amorphous InGaZnO4 of low density (5.53 g/cm³), O atom (neighbours Ga at 1.81 Å (which has 4 O), Ga at 1.86 Å (3 O), In at 2.14 Å (6 O); 3.06 Å from the defect) at an O vacancy (charge 0; the missing O was bonded to 1 Ga and 2 Zn; nearest metals Ga at 1.4 Å, Zn at 1.8 Å, Ga at 2.9 Å, Zn at 3.1 Å and Ga at 3.8 Å)
functional: HSE06 ΔSCF on r2SCAN geometries
remark: not checked against measurements; a learned potential made the glass
XPS chemical shift ΔEb of the O 1s level relative to its mean in the defect-free film: -0.40 eV

gas-phase dissociative electron attachment e⁻ + SiF3(SMe) → SiF2(SMe)⁻ + F
functional: B2GP-PLYP-D3(BJ)//ωB97X-D3(BJ)
remark: not checked against measurements
thermodynamic energy threshold E_thr at 0 K: 4.66 eV

one Zn atom on free-standing monolayer 1H-MoS2 with two neighbouring S vacancies in the upper face, where it lands from above
functional: r2SCAN+rVV10
atoms-in-molecules (AIM) charge on Zn: 0.33 e
Hirshfeld magnetic moment of Zn: 0.17 μB
total magnetisation: 2 μB
shortest Zn-Mo distance: 2.60 Å

the aqueous cleavage of the Ge-Si bond of Ge(SiH3)2F-SiH3 (a cluster model of SiGe) by water, 3 further explicit waters, in pure water, associative path
functional: r2SCAN-D4/SMD//B3LYP-D4
remark: this method missed its lab check; ωB97M-V's barriers for Ge and SiGe are far above those from measured etch rates
overall free-energy barrier ΔG‡ (25 °C, largest climb from the reactants or any earlier minimum): 154.5 kJ/mol
log10 of the pseudo-first-order Eyring rate constant per bond in s⁻¹ at 25 °C in pure water: -14.3

P substituting for Al at the Σ9 (221)[1-10] symmetric tilt grain boundary in CsCl-type NiAl, substituting for Al 2.2 Å from the boundary plane, one solute atom per 0.74 nm²
functional: DFT-r2SCAN
remark: not checked against measurements
ΔE_seg from a substitutional site in bulk NiAl (negative = attractive): -0.72 eV

α-quartz SiO2(0001) with 9.7 geminal silanols per nm², etch step (*O)2SiF2 + SF4(g) → (*O)SiF3 + *OSF3 (SF4 breaking the Si-O back bond), 1.44 nm² cell
functional: transition-state theory on HSE06-D3(BJ)//r2SCAN+rVV10 with a ωB97M-V cluster correction
remark: r2SCAN+rVV10 missed its lab check on barriers
log10 reaction rate (s⁻¹ per free site, from gas, 1 Torr, 25 °C): -34.6
log10 reaction rate (s⁻¹ per free site, from gas, 1 Torr, 250 °C): -19.8
log10 reaction rate (s⁻¹ per free site, from gas, 1 Torr, 600 °C): -11.8
log₁₀ of the surface reaction rate constant k (s⁻¹) from the adsorbed state at 25 °C: -30.7
log₁₀ of the surface reaction rate constant k (s⁻¹) from the adsorbed state at 250 °C: -12.9
log₁₀ of the surface reaction rate constant k (s⁻¹) from the adsorbed state at 600 °C: -3.4

fluorinated beta-Ga2O3(010), 11.6 F/nm², reaction Ga(py)* + 3 F* → Ga vacancy + GaF3(py)(g) (py = pyridine) at a top Ga atom (originally bonded to 3 F and 2 O), surface area of 1.37 nm² per cell
functional: ωB97M-V//r2SCAN+rVV10
remark: not checked against measurements; the surface is metastable, as it has a lower form
ΔE_des of the etch product: 5.23 eV

platinum [#225], point defect Ga_Pt
functional: DFT-PBEsol
remark: this method missed its lab check
V_rel: -1.1 Å³
biaxial strain coefficient of the formation energy, (111) plane, tensile strain positive: 15 meV/%
slope of defect formation energy vs. axial tensile strain, uniaxial stress in the [100] direction: 3 meV/%

GeH4 adsorbed on bare Ru(0001), coverage 0.99 per nm², reacted: split into GeH (on Ru) and 3 × H (on Ru), 3 Ge-H bonds opened
functional: RPBE
remark: the same calculation in r2SCAN+rVV10 missed its lab check
reaction energy for chemisorption from the gas, with reaction at the surface (negative = exothermic): -2.96 eV

Si(111) surface with each topmost Si atom bonded to one H atom, etch step (*Si)GeH2(OH) → *SiH + GeH(OH)(g) (GeH(OH) leaving), simulation cell of 1.15 nm²
functional: HSE06-D3(BJ)//r2SCAN+rVV10 with a ωB97M-V cluster correction
remark: r2SCAN+rVV10 missed its lab check on desorption
reaction energy ΔE with the products at infinite separation: 1.35 eV
desorption energy of the gas-phase product: 0.35 eV

F substituting for one Ti atom 2.8 Å beneath the Si/Ti-terminated (131) surface of C54 TiSi2, a < b < c setting, F relaxes off-site
functional: BEEF-vdW on rescaled rev-vdW-DF2 geometries
remark: the same calculation in rev-vdW-DF2 missed its lab check on pure metals; a host atom moved far off its site; reference state: a host atom moved far off its site
segregation energy ΔE_seg referenced to a like site 4.6 Å beneath the surface (negative values favour this site): -0.36 eV

F_O defect in a-In-Zn-O (In/Zn = 1/2), avg. over sites
functional: DFT-r2SCAN
remark: a learned potential made the glass; not checked against measurements; the sites that gave a value needn't be typical
energy change on filling the oxygen vacancy from ½F2 (charge 0 before and +1 after, Fermi level at the conduction band edge, negative if favourable): -4.77 eV

TiI4 adsorption complex on OH-covered amorphous Al2O3, with 7.2 OH groups/nm², molecular adsorption, coverage 0.90 nm⁻²
functional: r2SCAN+rVV10
remark: partly dissociated, with a bond stretched by over 18%; one small patch, and a learned potential made the glass; the surface is metastable, as it has a lower form; a bond of the surface opens
net QTAIM charge of the adsorbate: -0.12 e
ΔE_vac on adsorption: 1.27 eV

BCl3⁻ + NH3⁺ ion-pair channel of gas-phase BCl3(NH3) under electron impact
functional: r2SCAN-D4//ωB97X-D3(BJ)
remark: not checked against measurements
thermodynamic energy threshold E_thr at 0 K: 10.23 eV

OH on amorphous HfO2 (6.7 F per nm²), molecular adsorption, coverage 0.84 nm⁻²
functional: rev-vdW-DF2//r2SCAN+rVV10
remark: not checked against measurements; one small patch, and a learned potential made the glass; the surface is metastable, as it has a lower form; a bond of the surface opens
adsorption energy (negative if bound): -1.89 eV

Mo(110)-(2×1)-O (0.5 ML, threefold hollow sites), RuO4 adsorbed, 1.12 nm² supercell, gas pressure 10 Pa
functional: transition-state theory on rev-vdW-DF2//r2SCAN+rVV10
remark: not checked against measurements; includes a rearrangement of the surface; the adsorbed molecule has a nearly broken bond
log10(equilibrium coverage) of the molecularly adsorbed species at 250 °C, as a fraction of sites and with reactions neglected: 0.0

gaseous MoCp2Br, name: bromobis(cyclopentadienyl)molybdenum
functional: binary-encounter-Bethe (BEB) theory on Hartree-Fock orbitals with an ωB97M-V threshold
remark: not checked against measurements; its ionization threshold is unsure; Hartree-Fock's electronic state may differ from DFT's
maximum total electron-impact ionization cross section: 31.1 Å²
electron energy E_max at peak ionization cross section: 70 eV

La on Zr's site in a stack of amorphous ZrO2 between TiN(001) electrodes with 5.2 more O per nm², interface #1, 8.9 Å from the electrode's outermost atomic layer, in amorphous ZrO2, CN = 6 (O), 8.6×10¹³/cm²
functional: DFT-r2SCAN
remark: one site in one model; includes a wider rearrangement of the stack; not checked against measurements
defect formation energy at the Fermi energy of the electrode relative to double-hcp lanthanum and hcp zirconium: 0.49 eV

N occupying the oxygen site in amorphous 4:1:1 In-Ga-Zn oxide, O site, first coordination shell in the undefected structure: 3 In at 2.04, 2.09, 2.12 Å
functional: DFT-r2SCAN
remark: a learned potential made the glass; not checked against measurements, and a related check on crystals missed; one site in one model
(+1/-1) level relative to the valence band maximum: 1.08 eV

layered hexagonal Al0.67Sc0.33N with Ge donors on 6.25% of the cation sublattice and compensating metal-site vacancies on 2.08% of it, flat layers imposed, fully relaxed, single Al28Sc16Ge3N48 SQS
functional: r2SCAN+rVV10
remark: not checked against measurements
lattice parameter a: 3.436 Å
unit-cell parameter c: 4.296 Å

the gas-phase reaction CoCp(CO) + SiF(OH)(OSiH3)2 → CoH(OSiF(OSiH3)2)Cp(CO), second reactant: a molecular model of a silanol beside a fluoride; surface modeled: silica
functional: transition-state theory with Eckart tunneling on r2SCAN-D4//ωB97X-D3(BJ)
remark: not checked against measurements; needs a change of spin, so may be far slower
log₁₀ k∞ at 100 °C (singlet PES, k∞ in cm³ molec⁻¹ s⁻¹): -22.2
log₁₀ k∞ at 200 °C (singlet PES, k∞ in cm³ molec⁻¹ s⁻¹): -21.4
log₁₀ k∞ at 300 °C (singlet PES, k∞ in cm³ molec⁻¹ s⁻¹): -20.8
log₁₀ k∞ at 400 °C (singlet PES, k∞ in cm³ molec⁻¹ s⁻¹): -20.3

AlN [F-43m], antiphase boundary on (110), after sliding sideways from the ideal structure
functional: DFT-r2SCAN
remark: not checked against measurements
fault energy per unit area: 6444 mJ/m²

Cl occupying the oxygen site in amorphous 1:2:1 In-Ga-Zn oxide, oxygen position formerly bound to gallium at 1.84 and 1.93 Å, indium at 2.10 Å and zinc at 2.30 Å, Fermi level at the bottom of the conduction band, relative to half a molecule each of Cl2 and O2
functional: DD-PBE0
remark: a learned potential made the glass; not checked against measurements; one site in one model; the ion has left its site, so it's more like an interstitial near a neutral vacancy; includes a lasting rearrangement of the glass
E_form, charge state -1: 2.77 eV

otherwise clean (10-10)-oriented GaN surface, reaction NH2* + H* → NH* + H2(g) (elimination from an adsorbed fragment; the group's H leaves with the other site's H, and its N atom bonds to that site) at two bonded surface atoms (Ga-NH2 and N-H), A = 1.32 nm² per surface cell
functional: rev-vdW-DF2//r2SCAN+rVV10
remark: not checked against measurements
reaction energy with products at infinite separation: 3.61 eV

4H-silicon carbide [#186], (N_C + V_Si) complex, 4H polytype, charge -1, spin 1, on the hexagonal site of C and the quasi-cubic site of Si, about Cs symmetry, nucleus: Si with 4 C at 1.82 to 1.92 Å, 3.67 Å from the atom with the most spin
functional: DD-PBE0 on HSE06 geometries
remark: the isotropic part lacks core polarization
isotropic hyperfine constant a(²⁹Si): 10.5 MHz
anisotropic HF interaction constant b for ²⁹Si (defined by A∥ = a + 2b): 0.09 MHz

second transition state in the aqueous cleavage of the Y-O bond of Y(OH)2(H2O)-OSi(OH)3 (a cluster model of a silicate of Y) by HF, 3 further explicit waters, etchant at 1 mol/L, a path on which the metal first binds the new group; at this point: 2 H transfers
functional: B3LYP-D4/C-PCM
Y(central)–O(leaving) bond length: 2.464 Å
imag. freq. (abs. value): 852 cm⁻¹

BH2OC(CH3)(CHC(CH3)(O)) adsorbed on the Ir(111) surface
functional: detailed balance with unit sticking on optB88-vdW//rev-vdW-DF2
remark: the same calculation in rev-vdW-DF2 missed its lab check on binding energies; some starts fell apart, so it may be short-lived
log₁₀ of the desorption rate coefficient in s⁻¹ at 200 °C: -1.9
log₁₀ of the desorption rate coefficient in s⁻¹ at 300 °C: 1.7
log₁₀ of the desorption rate coefficient in s⁻¹ at 400 °C: 4.2

aqueous cleavage of the Sn-O bond of Sn(OH)3-OZn(OH)(H2O)2 (a cluster model of an oxide of In, Ga, Zn or Sn, such as IGZO or ITO) by oxalic acid, 3 further explicit waters, etchant at 1 mol/L
functional: ωB97M-V/SMD//B3LYP-D4
remark: this method missed its lab check; includes the metal's uptake of water; the metal may hold too few waters; forms with a further bridge, which can be much lower, were left out
electronic energy of the reactant complex relative to the isolated reactants: -138.4 kJ/mol
Eel(product complex) − Eel(separated reactants): -210.3 kJ/mol

gas-phase ion-pair formation e⁻ + Et2S2 → CH3CH2SS⁻ + C2H5⁺ + e⁻, parent molecule: diethyl disulfide
functional: ωB97M-V//ωB97X-D3(BJ)
remark: not checked against measurements
thermodynamic energy threshold E_thr at 0 K: 8.75 eV

intermetallic LaRh3Ga2 [#191], r2SCAN-optimized geometry
functional: DFT-HSE06
Fermi velocity averaged over the Fermi surface: 7.86 ×10⁵ m/s

Sc2BC2 [#139], r2SCAN-optimized geometry
functional: r2SCAN + Boltzmann transport with a constant relaxation time
remark: this method missed its lab check on Hall coefficients for a constant mean free path; a component's sign depends on the scattering that is assumed
ordinary Hall coefficient R0 at 295 K in a weak field parallel to a (negative for electron-like carriers): -0.576 ×10⁻¹⁰ m³/C
295 K low-field ordinary Hall coefficient (B along c, electrons negative, holes positive): -1.25 ×10⁻¹⁰ m³/C
direction-averaged initial slope dρ_H/dB of the ordinary Hall resistivity at 295 K (negative if electron-like): -0.801 ×10⁻¹⁰ m³/C

intermetallic LuCd2 [#191]
functional: PBEsol + Boltzmann transport
remark: the same calculation in r2SCAN missed its lab check; the phonons aren't converged; the lattice has imaginary phonons at 295 K in one or more functionals
phonon-limited electrical resistivity along a at 373 K: 22.3 micro-ohm cm
ρph along the c axis at 373 K: 16.7 micro-ohm cm
ρph,avg at 373 K (average over directions): 20.1 micro-ohm cm